Calculations on a Ga atom (bonded to 4 O; 2.39 Å from the defect) at interstitial H (charge -1; as a hydroxyl; nearest metals Ga at 2.4 Å, Zn at 2.5 Å, Zn at 2.5 Å, Ga at 2.8 Å and In at 3.0 Å) in amorphous multicomponent oxide with In, Ga and Zn cations in a mole ratio of 1:4:1 with r²SCAN (remark: such values missed their lab check; a learned potential made the glass; it may ionize in a larger cell; metals trap two of the electrons, and in HSE06 such forms are almost never as stable as charge +1) yield a ⁷¹Ga C_Q of 12.0 MHz and an asymmetry parameter η of the electric field gradient tensor of 0.40. With scalar-relativistic CCSD(T), we obtain for the He + Lu system (two neutral atoms in free space) (lowest-energy state found, with respect to the isolated atoms) (remark: not checked against measurements; less sure, as one determinant describes the pair poorly) an interaction potential at an internuclear distance of 3 Å of 0.128 eV.